Simulation summary

We ran vdW-DF2 on Ta4Pd5Pt (Cmmm, #65) and found that its mean density of states in a window of roughly ±0.4 eV centred on EF is 0.756 states/eV per atom and its excess enthalpy over a mechanical mixture of I4/mmm Ta2Pd3 and I4/mmm Ta2Pt3 is -24.28 meV per atom. We ran CHGNet 0.3.0+D3(BJ) (machine-learned potential) on Cs2SeI4 (I4/mmm, #139) (remark: without LO-TO splitting) and found that its ω_max(Γ) is 125 1/cm.